Calculated properties

r2SCAN predicts that barium niobium tin oxide (Ba3Nb2SnO9) (P-3m1) (+1% biaxial strain in the (10-10) plane) has a V/N of 14.1 Å^3/atom.
PET-MAD-S 1.6 (machine-learned potential) predicts that tantalum yttrium sulfide (Ta3Y2S6) (R32) (remark: without LO-TO splitting) has an ω_max(Γ) of 362 cm^-1.
HSE06+D3(BJ) predicts that C10Br22 (P-1) (-0.8% biaxial strain in the (100) plane) has a DOS within ~0.4 eV of EF of 0.156 states/eV per atom, a strain energy Es of 0.240 meV atom⁻¹ and a direction-averaged in-plane stress σip (positive for tension) of -0.163 GPa.
PBEsol gives Zr3TiIn2C2 (P3m1) a V/N of 17.1 Å^3/atom.